{"formula": "TiNbAl₆", "sg": "P4/mmm", "xc": "r2SCAN", "shear modulus [GPa]": 108, "Young's modulus E [GPa]": 251}
{"formula": "BaPd₂Au₃", "sg": "P6/mmm", "xc": "r2SCAN", "shear modulus [GPa]": 40, "Young's modulus E [GPa]": 106}
{"formula": "La₃Si", "sg": "P4₂/n", "xc": "PBEsol", "shear modulus [GPa]": 19, "Young's modulus E [GPa]": 51}
{"formula": "orthorhombic Y₃Ge₅", "xc": "PBEsol", "shear modulus [GPa]": 51, "Young's modulus E [GPa]": 127}
{"formula": "Ni₄Au₂Si₇", "sg": "C2/m", "xc": "r2SCAN", "shear modulus [GPa]": 73, "Young's modulus E [GPa]": 191}
{"formula": "YNi₂P₂", "sg": "I4/mmm", "xc": "r2SCAN", "shear modulus [GPa]": 91, "Young's modulus E [GPa]": 229}
{"formula": "NaGdTiO₄", "sg": "Pbcm", "xc": "r2SCAN+U", "shear modulus [GPa]": 53, "Young's modulus E [GPa]": 138}
{"formula": "YCo(CN)₆", "sg": "P6₃/mmc", "xc": "LDA", "shear modulus [GPa]": 16, "Young's modulus E [GPa]": 45}